Computed values

## Si at the Mo/β-Si₃N₄ coincidence phase boundary, (110) plane of Mo against (0001) plane of β-Si₃N₄, 1 solute per 1.05 nm², 15:2 surface unit cell match, twist angle 19.5°, Si₃N₄ strain 3.6% and 1.5%
r²SCAN results
remark: this method missed its lab check; an idealized interface, with no sites tried inside the Si3N4; the fracture surfaces are metastable
ΔW_sep per solute atom (Rice-Wang), solute on the Mo fracture surface, negative for embrittlement: -0.54 eV
change in work of separation per unit area (solute on the Mo fracture surface): -0.08 J m-2

## reaction cyclo[C(CH2CH3)(Si)CHCHCHCH]* → (EtCp)* + Si* on Si-terminated CoSi2(111)
optB88-vdW//rev-vdW-DF2 results
remark: the same calculation in rev-vdW-DF2 missed its lab check
reaction barrier measured from the adsorbed reactant: 0.74 eV

## RuO₂(ads) → RuO(ads) + O(ads) on Ru(0001) at an O precoverage of 3.9 nm⁻², slab area 1.02 × 10⁻¹⁴ cm² per cell
harmonic transition-state theory on RPBE//rev-vdW-DF2 results
remark: the layer rearranges into a higher form than its reference, and a lower one may exist; any barrier to entering the layer is left out
log10 of the reactive sticking probability at 300 °C, assuming no blocking by the layer: 0.0

## Au (gold) [Fm3̄m, #225], substitutional In impurity
RPBE + defect scattering theory results
dρ_0/dc (c → 0): 1.15 μΩ cm per at.%

## Si₀.₅Ge₀.₅(100) fully covered by OH–Si–Ge–H dimers, with the adsorbates on alternating sides of the row, etch step (*Ge)(*GeH)(*Si)Si(OH) + HF(g) → (*Ge)(*GeH)SiF(OH) + *SiH (HF breaking the Si-Si back bond), scission of the 2.36 Å bond at the Si center initially coordinated by one O (1.66 Å), one Si (2.36 Å) and two Ge (2.40, 2.47 Å), 1.22 nm² cell
r²SCAN+rVV10 results
remark: one random arrangement of the alloy
Si-F distance at the transition state (a bond that the reaction forms): 2.14 Å
Si-H distance at the transition state (a bond that the reaction forms): 1.68 Å
scissile F–H bond length in the transition structure: 1.36 Å
TS bond distance of the Si–Si bond cleaved in the reaction: 2.70 Å
transition-state imaginary frequency ν‡ (lower limit): 771 cm^-1

## Al(CH₃)ClI(ads) on Al₃Ti(110) with Al termination
detailed balance with unit sticking on RPBE//rev-vdW-DF2 results
remark: the same calculation in rev-vdW-DF2 missed its lab check on binding energies; some starts fell apart, so it may be short-lived
log10 of the desorption rate constant in s⁻¹ at 200 °C: 7.6
log10 of the desorption rate constant in s⁻¹ at 300 °C: 9.3
log10 of the desorption rate constant in s⁻¹ at 400 °C: 10.4

## amorphous InGaZnO4, Ga atom (bonded to 4 O; 3.34 Å from the defect) at an O vacancy (charge +2; the missing O was bonded to 3 In and 1 Zn; nearest metals Zn at 1.7 Å, In at 2.2 Å, In at 2.3 Å, Ga at 3.1 Å and Ga at 3.3 Å)
r²SCAN results
remark: such values missed their lab check; a learned potential made the glass; includes a lasting rearrangement of the glass
⁷¹Ga C_Q: 21.4 MHz
electric-field-gradient (EFG) asymmetry η: 0.20

## NaCl-type lutetium monosulfide, relaxed using the r2SCAN functional
LAK + Boltzmann transport with a constant relaxation time results
remark: the same calculation in r2SCAN missed its lab check on Hall coefficients for a constant mean free path
low-field Hall coefficient R_0 at T = 295 K: -1.99 ×10⁻¹⁰ m³/C

## Si-Si bond oxidation step with HO₂⁻(aq) for SiHF-Si on a (100)-like edge of a ten-atom cage cluster cut from bulk Si and terminated with H, 3 extra explicit H2O, [etchant] = 1 M, multistep oxidation pathway
r²SCAN-D4/SMD//B3LYP-D4 results
remark: this method missed its lab check; no saddle was found, so a constrained structure stands in for it
ΔG_TS1 relative to the sum of the isolated reactants (Si–O bond making, T = 25 °C): 22.0 kJ mol⁻¹

## BPSG with an atomic ratio B:P:Si = 3:2:14 (modeled as Si₂₈B₆P₄O₇₅), reaction B-O + NH3 → B-NH2 + H-O of one molecule with one B-O bond, at the saddle point for cleavage of one representative 1.36 Å bond between the attacked B, bound to 3 O, and the leaving O, bridging 1 B and 1 Si at 127°
r²SCAN+rVV10 results
remark: the glass is a bond-switching model
imaginary vibrational frequency with the remaining glass atoms frozen: 1002 cm^-1
d(B–O) between the attacked and leaving atoms: 1.65 Å
distance between the attacked B and the N of the molecule: 1.55 Å
d(N_molecule–H_transferred): 1.46 Å
d(O_leaving–H_transferred): 1.12 Å

## first intermediate of Si-N bond cleavage by HF in the silicon nitride cluster model Si(NH₂)₂F-NHSiH₃ in water, 2 further explicit waters, etchant at 1 mol/L, associative path; at this point: adduct
ωB97M-V/SMD//B3LYP-D4 results
Wiberg bond index of the Si–N bond to the leaving group: 0.77
q_IAO(central Si): 1.86 e
intrinsic atomic orbital (IAO) charge of the departing nitrogen: -1.19 e

## V3CAs [Cmcm], r2SCAN structure, axes a < c < b
PBEsol + Boltzmann transport with a constant mean free path results
remark: not checked against measurements
transverse orbital magnetoresistance Δρ/ρ at Bλ = 100 T nm (averaged over three axes): 2.3 %
transverse orbital magnetoresistance Δρ/ρ at Bλ = 1000 T nm (averaged over three axes): 41 %
orbital contribution to the longitudinal magnetoresistance at Bλ = 100 T nm, averaged over x, y and z: 1.0 %
orbital contribution to the longitudinal magnetoresistance at Bλ = 1000 T nm, averaged over x, y and z: 18 %

## GaN (gallium nitride), substitutional Fe on the Ga site, ground-state structure at each charge state q
HSE06 results
remark: not checked against measurements
(0/-) level relative to the valence band maximum: 2.74 eV
pressure coefficient of the (0/-1) transition level relative to the valence band maximum: 13 meV/GPa
pressure coefficient of the (0/-1) transition level relative to the conduction band, as depth below the CBM: 25 meV/GPa
experiment: GaN (P63mc): defect level below the conduction band 0.5 eV (for Fe, acceptor-like trap, approximate)

## fluorinated wurtzite ZnO(10-10), with 11.9 F per nm², reaction Zn* + 2 F* + SiH4(g) → Zn vacancy + ZnHF(g) + SiH3F(g) at a top Zn atom (originally bonded to 4 F and 1 O), 1.34 nm² cell
r²SCAN+rVV10 results
remark: this method missed its lab check on which materials etch; the surface is metastable, as it has a lower form
overall reaction energy, normalised to the number of atoms removed: 1.86 eV

## bare TiN(100), reaction Hf(MeCp)2Me(OMe) → Hf(MeCp)2Me* + OMe* (Hf(MeCp)2Me(OMe) = methoxo(methyl)bis(methylcyclopentadienyl)hafnium), 1.16 nm² cell, gas at 10 Pa
transition-state theory on rev-vdW-DF2//r²SCAN+rVV10 results
remark: this method missed its lab check on sticking probabilities; the product can fall back, so it assumes a further step that takes 1 s; with estimated vibrations
base-10 logarithm of the per-site net rate in s⁻¹ at 150 °C, assuming no competing reactions: -6.8
base-10 logarithm of the per-site net rate in s⁻¹ at 250 °C, assuming no competing reactions: -8.8
base-10 logarithm of the per-site net rate in s⁻¹ at 350 °C, assuming no competing reactions: -10.1
base-10 logarithm of the per-site net rate in s⁻¹ at 450 °C, assuming no competing reactions: -11.0

## the gas-phase dissociative ionization e⁻ + HOCO → C(OH)⁺ + O + 2 e⁻, parent molecule: hydroxyformyl radical
CCSD(T)//ωB97X-D3(BJ) results
remark: not checked against measurements
thermochemical threshold at 0 K: 14.45 eV

## BH₂OC(CH₃)(CHC(CH₃)(O))(ads) on Ir(111)
optB88-vdW//rev-vdW-DF2 results
remark: the same calculation in rev-vdW-DF2 missed its lab check; some starts fell apart, so it may be short-lived
adsorption energy ΔE_ads (exothermic negative): -1.89 eV
formation energy relative to BH₃(g), H₂O(g), CH₄(g) and H₂(g): 1.59 eV

## amorphous SiO₂ with a surface OH density of 4.1 nm⁻², Hf atom (in ClHf; bonded to Cl, and to 3 O of the surface) of the adsorbed product of the step O-H* + (O)2HfCl2* → (O)3HfCl* + HCl (earlier: HfCl4 binds at O-H and loses Cl as HCl, then the grafted group loses Cl as HCl to another O-H), 0.69 nm⁻² coverage
PBEsol ΔSCF on r²SCAN+rVV10 geometries results
remark: its lab check passed, but had no case like this; one small patch, and a learned potential made the glass; the surface is metastable, as it has a lower form; its calibration, in a metal, may not carry over; the product may have lower forms; less sure for a transition metal in a compound
Hf 4f7/2 core-electron binding energy (CEBE) from the adsorbate-free substrate's vacuum level on a scale anchored to one measured line: 22.86 eV

## surface reaction BHBr₂_ads → BHBr_ads + Br_ads on single-crystal Mo(111)
rev-vdW-DF2 results
remark: a reactant or product has no intact minimum; further bonds break past the saddle
Br-B separation at the saddle point for the dissociating bond: 2.45 Å
abs(ν_imag) at the TS, rigid slab: 187 cm^-1
q_ads(TS), net Bader charge: -1.00 e
zero-point vibrational energy correction to the forward reaction barrier: -0.02 eV

## hydroxylated (1̄11) face of monoclinic-phase HfO₂ bearing 2.3 terminal and 2.3 bridging OH groups per square nanometer, surface O atom (bonded to H and 2 Hf; 0.3 Å below the adsorbate-free surface's top heavy atom) beside intact adsorbed CO, 0.76 nm⁻² coverage
r²SCAN on r²SCAN+rVV10 geometries results
ground-state QTAIM charge of O: -1.32 e
O Bader charge (core-hole state, incl. hole charge): -0.81 e

## F⁻ production by DEA to gas-phase CrF₄ with CrF₃ as the neutral fragment
B2GP-PLYP-D3(BJ)//ωB97X-D3(BJ) results
remark: not checked against measurements
thermochemical threshold at 0 K: 0.43 eV

## atomic N adsorbed on Rh(111)
optB88-vdW//rev-vdW-DF2 results
remark: the same calculation in rev-vdW-DF2 missed its lab check
E_f (vs. NH₃(g), H₂(g)): 0.36 eV

## hydrogenated amorphous silicon carbon nitride (SiCN:H) with 21 at.% H (model composition Si₄₆N₃₂C₂₆H₂₈), one He atom
transition-state theory on r²SCAN on r²SCAN+rVV10 geometries results
remark: not checked against measurements; the glass is a bond-switching model; uncertain by an order of magnitude or more; a real film may be far more permeable
common logarithm of the infinite-dilution permeability in mol m⁻¹ s⁻¹ Pa⁻¹ at T = 25 °C (median of 5 supercells): -25.3
common logarithm of the infinite-dilution permeability in mol m⁻¹ s⁻¹ Pa⁻¹ at T = 200 °C (median of 5 supercells): -20.9
common logarithm of the infinite-dilution permeability in mol m⁻¹ s⁻¹ Pa⁻¹ at T = 400 °C (median of 5 supercells): -18.6

## a stack of α-In2Se3-type In2S3 (fourfold side up), α-In2Se3-type In2S3 (fourfold side down) and α-In2Se3-type In2S3 (fourfold side down) (bottom to top) in AcBbA BaAcB AbBcA stacking, sites lettered from the bottom, anions in capitals
HSE06 on r²SCAN+rVV10 geometries results
remark: not checked against measurements; rough, as the gap is nearly or fully closed
layer-projected weight of the conduction band minimum (CBM) on layer 2 from the bottom: 48 %
layer-projected weight of the conduction band minimum (CBM) on layer 3 from the bottom: 2 %

## gaseous GeCl4(PMe3), name: tetrachloro(trimethylphosphine)germanium
binary-encounter-Bethe (BEB) theory on Hartree-Fock orbitals with an ωB97M-V threshold results
remark: not checked against measurements
Maxwell-averaged electron ionisation rate coefficient ⟨σv⟩ at T_e = 2 eV: 5e-16 m³/s
Maxwell-averaged electron ionisation rate coefficient ⟨σv⟩ at T_e = 3 eV: 4.5e-15 m³/s
Maxwell-averaged electron ionisation rate coefficient ⟨σv⟩ at T_e = 5 eV: 3.3e-14 m³/s
Maxwell-averaged electron ionisation rate coefficient ⟨σv⟩ at T_e = 10 eV: 1.8e-13 m³/s

## Pca2_1 Hf₀.₅Zr₀.₅O₂ (001) slab in vacuum (6 cation layers), polar axis c, Hf and Zr in alternate planes, at +3% biaxial strain, with 1 × (OH⁻ added on the positive face and H⁺ added on the negative face) per 28 Å² cell
HSE06 on r²SCAN+rVV10 geometries results
remark: this method missed its lab check; sensitive to the arrangement of H; the k-mesh can miss a band edge
IE from the bulk valence band edge (P⁺ face): 7.63 eV
ionisation energy from the bulk band edge (polarisation's negative face): 6.87 eV

## GaN (P63mc) with Zn on 2.78% of the Ga sites (1.2×10²¹ cm⁻³), periodic array of neutral dopants, at the undoped r2SCAN lattice
r²SCAN results
remark: the same calculation in HSE06 missed its lab check
SOC-induced change in optical effective mass (undoped host, rigid bands, same hole concentration): 0.0 %

## a-In-Zn-O (In:Zn = 1:1) containing an O_i defect, charge -2, as an oxide ion, with O bonded to Zn at 1.99 Å, In at 2.14 Å, In at 2.33 Å, In at 2.40 Å
r²SCAN results
remark: a learned potential made the glass
harmonic frequency of the defect's highest localized mode with the host clamped: 460 cm^-1
atoms-in-molecules (AIM) charge on that oxygen atom: -1.30 e

## gaseous InCl(NEtMe), name: chloro(ethylmethylamido)indium
binary-encounter-Bethe (BEB) theory on Hartree-Fock orbitals with an ωB97M-V threshold results
remark: not checked against measurements
Maxwell-averaged electron ionisation rate coefficient ⟨σv⟩ at T_e = 2 eV: 6.5e-16 m³/s
Maxwell-averaged electron ionisation rate coefficient ⟨σv⟩ at T_e = 3 eV: 4.5e-15 m³/s
Maxwell-averaged electron ionisation rate coefficient ⟨σv⟩ at T_e = 5 eV: 2.6e-14 m³/s
Maxwell-averaged electron ionisation rate coefficient ⟨σv⟩ at T_e = 10 eV: 1.3e-13 m³/s

## non-crystalline In–Ga–Zn oxide with [In]:[Ga]:[Zn] = 5:1:3, O atom (neighbours In at 2.09 Å (which has 5 O), In at 2.11 Å (5 O), In at 2.15 Å (5 O); 1.93 Å from the defect) at an O vacancy (charge +2; the missing O was bonded to 4 In; nearest metals In at 2.1 Å, In at 2.4 Å, In at 2.5 Å, In at 2.6 Å and Zn at 3.7 Å)
HSE06 on r²SCAN geometries results
remark: such values missed their lab check; a learned potential made the glass
¹⁷O quadrupole coupling constant (C_Q): 5.12 MHz
electric-field-gradient (EFG) asymmetry η: 0.40

## gas-phase reaction Hf(CH3O)3Cp + SiH(NH2)3 → HfH(CH3O)3 + Si(NH2)3(cyclo[CHCHCHCHCH]), second reactant: a molecular model of a hydride on nitride; surface modeled: silicon nitride
PW6B95-D3(BJ)//ωB97X-D3(BJ) results
remark: not checked against measurements; the saddle lies below the separated products; another of the model's groups binds in the highest saddle, which may lie too low
298 K activation enthalpy for the singlet channel measured from the separated-reactant asymptote: 93.4 kJ mol⁻¹

## gas-phase ligand exchange Rh(cod)Cp + Al(CH3)3 → Rh(CH3)(cod) + Al(CH3)2Cp, cod: 1,5-cyclooctadiene
r²SCAN-D4//ωB97X-D3(BJ) results
remark: not checked against measurements
reaction enthalpy ΔH_r (298 K): 145.5 kJ mol⁻¹